Simulation summary

At the HISS level, a (100) film of Ba2SrS3 (about 11 Å thick ({110} on the underlying cubic axes)) shows an ionization potential of 4.6 eV.
According to GAM, a neutral missing Nb atom (VNb) in cubic AuNb$_6$Ni (space group Pm$\bar{3}$, no. 200) (simulation box of 32 atoms) has a density of states within about 0.4 eV of the Fermi level of 1.119 states/eV per atom.
At the LDA level, a (100)-oriented orthorhombic BeS$_2$Zn surface (space group Pna2$_1$, no. 33) (9.3 Å slab) (remark: doubtful: it includes the strain energy of another functional's geometry) shows a surface energy of 0.7 J/m².
At the PBEsol level, a (100) thin film of GaMgRu (~10 Å thick, indexed on the ordered crystal's axes, outermost Ga replaced by Al) shows a calculated band gap of 0.0 eV.